According to HSE06, LiSiB (No. 186) has a calculated least direct gap of 2.03 eV. According to HSE06, AgHg2AlTe4 (No. 121) has a calculated least direct gap of 0.97 eV and a calculated band gap with spin-orbit coupling of 0.70 eV. According to HSE06, ZnCr2O4 (No. 227) has a calculated least direct gap of 4.60 eV. At the HSE06 level, GdAlF6 (No. 225) shows a calculated least direct gap of 9.37 eV.